| crystal | symmetry | case | theory | remark | bulk elastic modulus [GPa] |
|---|---|---|---|---|---|
| Co6TiTa | Pmm2, No. 25 | - | DFT-PBEsol | - | 233 |
| AlHg2Cu5 | I4/mmm, No. 139 | - | DFT-PBEsol | - | 131 |
| In2Ag6Cu3 | C2/m, No. 12 | in the Au3Ag6In2 lattice | MACE-MPA-0 (machine-learned potential) | - | 49 |
| BaZnGe2O6 | R-3 | - | DFT-PBEsol | - | 108 |
| Pd2Ni2Fe7Cr3 | P4mm, No. 99 | - | SevenNet-0 (machine-learned potential) | - | 165 |
| SnCaN2 | Pmmn, No. 59 | - | PET-OMat-S (machine-learned potential) | - | 90 |
| ordered In1.5Ga1.5NAs2 | P3m1, No. 156 | - | DFT (r2SCAN) | - | 80 |
| SnBa3Te4 | Pmm2, No. 25 | - | DFT (r2SCAN) | - | 30 |
| Ba2Mg4CoPt | Pm | - | MACE-MPA-0 (machine-learned potential) | - | 35 |
| PbMnZnF6 | P312 | - | MACE-MPA-0 (machine-learned potential) | - | 66 |
| In4RhLa2Si2 | I4/mmm, No. 139 | - | DFT (r2SCAN) | - | 75 |
| MoZr3Se6 | R-3, No. 148 | - | PET-OMat-S (machine-learned potential) | - | 72 |
| Cu2Co2MoTi3 | P4mm, No. 99 | - | DFT-PBEsol | - | 183 |
| SnIn4Te4 | Pa-3, No. 205 | - | PET-MAD-S 1.6 (machine-learned potential) | - | 26 |
| AlRuKH6 | P312, No. 149 | - | DFT-PBEsol | - | 47 |
| Ca4SbAsBr2 | I-4m2 | - | PET-OMat-S (machine-learned potential) | - | 26 |
| CrMn2Co | Fm-3m | - | DFT-PBEsol | doubtful | 197 |
| Sr2SiO4 | I4/mmm, No. 139 | - | MACE-MPA-0+D3(BJ) (machine-learned potential) | - | 139 |
| ordered Ga0.5Al0.5As0.5Sb0.5 | P3m1, No. 156 | - | DFT (r2SCAN) | - | 61 |
| V2NbCo3 | P4/mmm | - | SevenNet-0 (machine-learned potential) | doubtful: it relaxed to a cell whose proportions differ from the given one's by over 8% | 167 |
| GaNb2 | I4/mmm, No. 139 | - | PET-OMAD-S (machine-learned potential) | - | 151 |
| Pd12Re | Im-3, No. 204 | - | PET-OMat-S (machine-learned potential) | - | 160 |
| Pd4CoFe3 | C2/m, No. 12 | - | MACE-MPA-0 (machine-learned potential) | - | 172 |
| AlCoCu | P-62m, No. 189 | - | SevenNet-l3i5 (machine-learned potential) | - | 139 |